Within r²SCAN, PtSbS (space group Pca2₁, No. 29) is found to have a ħω_p of 2.33 eV, an rms band velocity at the Fermi level of 4.38 ×10⁵ m/s, an interconnect figure of merit ρλ of 43.8 ×10⁻¹⁶ Ω m², a minimum plasma frequency of 1.69 eV, a maximum Drude plasma frequency of 3.22 eV and a best-axis ρλ of 26.5 ×10⁻¹⁶ Ω m².
Within r²SCAN, TmAu3Al7 (space group R-3c) is found to have a DOS at the Fermi level (SOC included) of 0.18 per eV per atom.
Within GW (G₀W₀@r²SCAN), BaAg2SiSe4 (space group I-42m) is found to have a quasiparticle residue at the top of the valence band of 0.78 and a renormalisation factor Z at the conduction-band minimum of 0.81.
Ac₂MgTiS₆ (space group C2/m, No. 12) was studied in r²SCAN, where its ΔHf equals -2.03 eV/atom.
Within r²SCAN+rVV10, Ba₂Ag₂Br (space group R3̄m, No. 166) is found to have an imaginary part of the interband dielectric function at 0.5 eV of 9.6, an imaginary part of the interband dielectric function at 0.75 eV of 16, an imaginary part of the interband dielectric function at 1 eV of 11, an imaginary part of the interband dielectric function at 1.25 eV of 12, an imaginary part of the interband dielectric function at 1.5 eV of 9.2 and an imaginary part of the interband dielectric function at 2 eV of 9.3.
CsK₂Ag₃P₂ (space group R3̄m, No. 166) was studied in r²SCAN+rVV10, where its calculated direct gap Eg^dir equals 1.23 eV.
Within r²SCAN, Cs₃Ru₂OCl₁₀ (space group I4/mmm, No. 139) is found to have a mean Ru spin magnetic moment including the spin polarization it induces of 1.85 μB.
Within r²SCAN, La₂Ni₃RhSb₄ (space group P4̄m2, No. 115) is found to have a perceptual lightness L* of 75, a CIELAB a* of -1, a b* coordinate in CIELAB colour space of 6 and a C* (CIELAB color) of 6.
Within r²SCAN+rVV10, AcSiS3 (space group P21/c) is found to have a density-of-states mass of conduction electrons of 5.4 mₑ, a CB effective density of states at 300 K of 3.2e+20 per cm³, an energy offset of the second conduction band from the first of 0.00 eV, an effective mass of a hole (m*h) of 1.6 mₑ, a m*_DOS,h of 1.5 mₑ and a hole effective density of states (Nv) at 300 K of 4.8e+19 per cm³.
Na₂NpCl₆ (space group P4₂/mnm, No. 136) was studied in r²SCAN+rVV10 shifted to the HSE06 gap, where its no(589 nm) equals 1.71 and its refractive index at 589 nm for light polarized along c equals 1.73.
Within r²SCAN, Ir₂PdAl₃ (space group P4/mmm, No. 123) (remark: metallic, and in good metals electrons carry most of the heat) is found to have a κe (Wiedemann–Franz, 300 K) of 120 W m-1 K-1, a bulk/shear modulus ratio of 2.02, a vl of 5.58 km s⁻¹, a speed of sound (transverse waves) of 3.05 km s⁻¹, a Debye sound velocity vD of 3.40 km s⁻¹, a Debye temperature of 423 K and a κL,min of 1.1 W m-1 K-1.
La₂YMg (space group I4/mmm, No. 139) was studied in r²SCAN, where its maximum spin moment within an atomic sphere equals 0.22 μB.
(H3O)Ag(HSO4)2 (space group P21/c) was studied in HSE06, where its calculated bandgap equals 5.60 eV.
Within r²SCAN, WNi₆Zn (space group P4/mmm, No. 123) is found to have a resistivity–mean free path product along the worst axis of 47.1 ×10⁻¹⁶ Ω m².
Within r²SCAN, MnInAlS₄ (space group Imma, No. 74) is found to have a rate of change of the band gap with pressure of -31.0 meV/GPa, a calculated hydrostatic deformation potential of the gap (dE_g/dlnV) of 2.60 eV, a calculated change in the smallest direct energy gap per unit volumetric strain of 2.60 eV, a logarithmic volume derivative of the magnetic moment of 0.13 and a hydrostatic bulk modulus of 83.9 GPa.
Within r²SCAN, LaIrZn (space group Pnma) is found to have a La 5d PDOS at EF (states/eV/La atom) of 0.62, a La 4f PDOS at EF (states/eV/La atom) of 0.081, an Ir 5d PDOS at EF (states/eV/Ir atom) of 0.30 and a Zn 3d PDOS at EF (states/eV/Zn atom) of 0.009.
SrCuSi4O10 (space group P4/ncc) was studied in r²SCAN+U, where its Cu magnetic moment equals 0.74 μB.
Within r²SCAN, BaMg₆Sn₆ (space group Immm, No. 71) is found to have a width of the hyperbolic frequency range of 0.00 eV and a mean imaginary part of the interband dielectric function from 800 to 2500 nm of 39.
La₆Co₂Rh (space group P3̄1m, No. 162) was studied in r²SCAN+rVV10, where its perceptual lightness L* equals 78, its CIELAB a* equals -2, its b* coordinate in CIELAB colour space equals -3 and its C* (CIELAB color) equals 3.
Within r²SCAN, Ge7Si9 (space group P1) is found to have a me* of 0.31 mₑ.
Within r²SCAN, LaCrC₂ (space group Amm2, No. 38) is found to have a logarithmic volume derivative of the magnetic moment of 1.22 and a hydrostatic bulk modulus of 125 GPa.
Within r²SCAN, Ac₂MgIrO₆ (space group P2₁/c, No. 14) is found to have a net magnetization of 0.090 T and a spin polarisation P(EF) of -100 %.
CaAg2Ge2 (space group P4/nmm) was studied in r²SCAN, where its Ca 3d PDOS at EF (states/eV/Ca atom) equals 0.26, its Ag 4d PDOS at EF (states/eV/Ag atom) equals 0.092, its Ge 4s PDOS at EF (states/eV/Ge atom) equals 0.048 and its Ge 4p PDOS at EF (states/eV/Ge atom) equals 0.55.
MnCoAlSi (space group Pmmm) was studied in r²SCAN, where its electric field gradient Vzz at Mn equals -0.56 ×10²¹ V/m², its EFG asymmetry (Mn) equals 0.71, its Mn quadrupolar coupling constant CQ (absolute value) equals 4.45 MHz, its highest nuclear quadrupole resonance frequency of manganese equals 1.24 MHz, its electric field gradient Vzz at Co equals -1.65 ×10²¹ V/m² and its EFG asymmetry (Co) equals 0.25.